{"compound": "HfO2 with 4-fold coordinated nitrogen next to niobium and silicon for Δμ(O) = −3 eV", "method": "VASP (PBEsol, Makov-Payne)", "adiabatic detrapping energy of the first captured electron [eV]": 0.570, "optical ionisation energy of the first captured electron [eV]": 1.25, "U parameter of the defect centre [eV]": 0.346, "Eb [eV]": 0.926}